- Ca4Co2NiC5 [C2/m]: DFT-r2SCAN E_f -0.15 eV per atom
- Cu3SiO4 [#121]: r2SCAN+U E_f -1.48 eV per atom
- Li2FeTiO4 [Cm]: DFT-r2SCAN E_f -2.45 eV per atom
- Rh2Ru3FeTi2B2 [#10]: DFT-r2SCAN E_f -0.60 eV per atom
- CoV [#221]: DFT-r2SCAN E_f -0.15 eV per atom
- ZnSc2 [#63]: DFT-r2SCAN E_f -0.25 eV per atom
- YTlTe4 [#125]: r2SCAN+rVV10 E_f -0.82 eV per atom
- GdTiO3 [Pnma]: r2SCAN+U E_f -3.55 eV per atom